Simulation summary

1. ZrF4(-111) in the β phase, reaction Zr* + 4 F* + 2 pyridine(g) → Zr vacancy + ZrF4(py)2(g) (py = pyridine) at a top Zr atom (originally bonded to 6 F), 1.80 nm² cell: ωB97M-V//r²SCAN+rVV10 (remark: not checked against measurements) overall energy of reaction per atom etched 0.58 eV